Crystal & Symmetry & System & Functional & Result \\
\hline
Y2AsSb & P63/mmc & (11-20) surface, 10.4 Å film & HSEsol & calculated VBM–CBM gap 0.00 eV \\
Ir3Pt & I4/mmm & - & r²SCAN & density of states within about 0.4 eV of the Fermi energy 1.059 states/eV per atom \\
NpOSe & P4/nmm, No. 129 & substitutional arsenic impurity at the selenium site (As_Se), 1 in 8 & LDA+U & total spin moment per cell 26.08 Bohr magnetons; maximum spin magnetic moment on a single atom 3.037 Bohr magnetons \\
ordered In₀.₄Al₀.₆P₀.₆As₀.₄(0 1 0) & Cm, No. 8 & 6.1 Å film & HSE06 & electron affinity χ 4.70 eV \\